Simulation summary

trigonal CuAu2Sc3 (No. 164), Hf_Sc (next to 4 Au and 4 Cu), 16.7% Hf / DFT (PBEsol) / electronic DOS in a window of about ±0.4 eV centered on the Fermi energy 0.884 states/eV per atom
tetragonal CuRhTi6 (No. 139), (100)-oriented surface, 10.6 Å film / DFT (PBEsol) / electronic DOS in a window of about ±0.2 eV centered on the Fermi energy 1.277 states/eV per atom
monoclinic In2Au5Ag (No. 5) / MACE-MPA-0 (machine-learned potential) / G_VRH 12.67 GPa / Hill Young's modulus EH 36.49 GPa / highest zone-center phonon frequency of the computed cell 132.7 cm⁻¹ / ν_VRH 0.440 / longitudinal wave speed cL in a polycrystal 2.856 km s⁻¹ / aggregate shear-wave velocity VS 0.936 km s⁻¹
La6Rh4Pd (I-42m), Zn substituting for Pd, 1 in 4 / DFT (PBEsol) / energy of substitution 1.06 eV